Simulation summary

Compound	Symmetry	System	Theory	Result
Ir1 Pd2 Sn4	R-3m	(10-11)-oriented surface, t_film = 10.8 Å	rev-vdW-DF2	density of states within about 0.2 eV of the Fermi energy 0.516 states/eV per atom
hexagonal LaBr3	P63/m	neutral La vacancy, 24-atom cell	r²SCAN	net spin magnetisation per cell 3 Bohr magnetons; maximum site-projected spin moment 0.303 Bohr magnetons
InGaPAs	Pmm2	(100) surface, 10.1 Å film	HSE06	⟨dNN⟩ 2.461 Å; z_max − z_min of the slab's atomic positions 8.996 Å; shortest nearest-neighbor distance 2.328 Å
Pt2 Rh1	I41/amd	(101)-oriented surface, t_film = 7.6 Å	r²SCAN	density of states within about 0.2 eV of the Fermi energy 1.661 states/eV per atom